Calculated properties

compound	case	method	remark	shortest bond from adsorbate O to surface Ta [Å]	maximum adsorption-induced O–H bond length change [Å]	maximum adsorption-induced S–O bond length change [Å]	maximum adsorption-induced S–C bond length change [Å]
MeSO3H adsorbed on bare θ-TaN(0001), ending in Ta	coverage 1.12 per nm², intact	r²SCAN+rVV10	the surface is metastable, as it has a lower form; at best metastable, as a reacted form is lower in r2SCAN+rVV10	2.11	0.121	-0.074	-0.011